- Al4Ru (Cm): r²SCAN nearest neighbours (Ru–Al) 2.47 Å, nearest neighbours (Al–Al) 2.56 Å
- Nb6TaSb (Amm2): r²SCAN electrons per atom (filled shells, Ta 5d) 3.9, band centre from the Fermi level (filled shells, Ta 5d) -1.71 eV, electrons per atom (filled shells, Nb 4d) 4.3, band centre from the Fermi level (filled shells, Nb 4d) -1.82 eV, electrons per atom (filled shells, Sb 5s) 1.4, band centre from the Fermi level (filled shells, Sb 5s) -10.81 eV
- AuRuLa2 (P2/m): r²SCAN calculated band gap with spin-orbit coupling 0.00 eV
- ZnAuSc (Immm): r²SCAN interband ε2 (0.5 eV) 62, interband ε2 (0.75 eV) 56, interband ε2 (1 eV) 34, interband ε2 (1.25 eV) 20, interband ε2 (1.5 eV) 17, interband ε2 (2 eV) 13